| compound | space group | system | method | work function [eV] | expt. |
|---|---|---|---|---|---|
| (001) Au3LaGe surface | #8 | outermost layer a half-occupied layer of Au, subsurface La | r2SCAN | 3.6 | - |
| (111) L12 Ni3Si surface | - | outermost layer Ni3Si, subsurface Ni3Si | r2SCAN | 5.1 | - |
| (100) Ga3Fe surface | #136 | outermost layer FeGa2, subsurface FeGa2 | r2SCAN | 4.4 | - |
| (11-20) Al3Ni2Y surface | #191 | outermost layer 2 Al, subsurface Al | r2SCAN | 4.3 | - |
| (110) Ni surface | #225 | outermost layer Ni, subsurface Ni | r2SCAN | 4.3 | work function 5.04 eV (fcc, single crystal, (110) face, photoemission) |
| (001) Fe6Ge5 surface | #12 | outermost layer Fe, subsurface 2 Ge | r2SCAN | 4.2 | - |
| (001) AlGaInSb3 surface | #44 | outermost layer In, subsurface Sb and Al | r2SCAN+rVV10 | 4.2 | - |
| Zr5Sn3Si | P63/mcm | (10-11) surface, ending in half a plane of Zr2Si over Sn | r2SCAN | 3.8 | - |
| (100) CoMoB surface | #62 | outermost layer a half-occupied layer of Mo, subsurface Co | r2SCAN | 3.9 | - |
| (0001) BiY2Sb surface | #166 | outermost layer a half-occupied layer of Bi, subsurface Y | r2SCAN+rVV10 | 4.9 | - |
| (100) InPt4Tb surface | #216 | outermost layer a half-occupied layer of Tb, subsurface 2 Pt | r2SCAN | 3.7 | - |
| (001) NiSbTe surface | #31 | outermost layer Te, subsurface Ni | r2SCAN | 5.0 | - |
| half-Heusler TaCoSn | F-43m | (311) surface, ending in half a plane of Sn over Ta | r2SCAN | 4.4 | - |
| (010) Sn2NiLa surface | #63 | outermost layer Sn, subsurface La | r2SCAN | 4.5 | - |
| Ca2ScRh4As3 | P-4m2 | (001) surface, ending in half a plane of Rh over Ca | r2SCAN | 3.3 | - |
| (103) Ga3Co2Mn surface | #123 | outermost layer MnCoGa2, subsurface CoGa | r2SCAN | 4.7 | - |